Computed values

LAK on r2SCAN geometries predicts that a metal with a share of the trapped electrons at an O vacancy (charge 0) in amorphous In-Ga-Zn-O (In:Ga:Zn = 4:2:3) (remark: such values missed their lab check; a learned potential made the glass; some sites may ionize in a larger cell) has a size of the quadrupole coupling C_Q of ⁷¹Ga (mean over 11 sites where that is Ga) of 18.3 MHz, a size of the quadrupole coupling C_Q of ⁷¹Ga (lowest of 11 sites where that is Ga) of 9.4 MHz, a size of the quadrupole coupling C_Q of ⁷¹Ga (highest of 11 sites where that is Ga) of 26.9 MHz and a scatter (1σ) of the size of the quadrupole coupling C_Q of ⁷¹Ga (over 11 sites where that is Ga) of 6.4 MHz.
optB86b-vdW on r2SCAN geometries gives sodium diffusion by exchange with a vacancy in rhodium aluminide (RhAl) (space group Pm-3m, no. 221) (on Al's site, paired with a vacancy of Al) (remark: not checked against measurements; an upper bound; activation energies built on it missed their lab check) a migration barrier (in all three dimensions) of 1.94 eV and a top of the highest hop in which the guest moves (above the lowest guest-vacancy pair) of 1.60 eV.
r2SCAN + Landauer transport gives tungsten replacing ruthenium at a Σ9 (221)/[1-10] symmetrical tilt grain boundary in RuAl with the CsCl structure (1.25 solute atoms per nm²) (remark: this method missed its lab check on pure metals' clean boundaries; may not be converged) a specific resistance added to the clean boundary's of 0.313 fΩ m², a specific resistance of 1.16 fΩ m², a mean electron reflection probability of 61.6 % and a Landauer conductance per area of 0.5294 ×10¹⁵ S/m².
HSE06 on r2SCAN geometries gives a Ga atom (bonded to 5 O; 3.06 Å from the defect) at interstitial H (charge -1; as H on metal; nearest metals Ga at 1.6 Å, Zn at 1.8 Å, Ga at 3.1 Å, In at 3.2 Å and Ga at 3.3 Å) in amorphous In-Ga-Zn-O (In:Ga:Zn = 1:3:2) (remark: such values missed their lab check; a learned potential made the glass; usually not the lowest form at this charge) a quadrupole coupling C_Q of ⁷¹Ga of -30.8 MHz.